Task: estimate the r²SCAN ΔSCF on r²SCAN+rVV10 geometries result for a surface Zn atom (bonded to 3 O, and to F of the adsorbate; 1.0 Å below the adsorbate-free surface's top heavy atom; Zn-O 1.92 to 1.97 Å, Zn-adsorbate F 1.97 Å) beside the adsorbed product of the step WF5* → WF4* + F* (earlier: WF6 dissociates at its bond to F) on bare wurtzite ZnO(10-10) surface (coverage 0.75 per nm²) (remark: its lab check passed, but had no case like this; its calibration, in a metal, may not carry over; the product may have lower forms).
Answer: Zn 2p3/2 binding energy (referenced to the vacuum level of the adsorbate-free surface, calibrated to one measured line) 1026.93 eV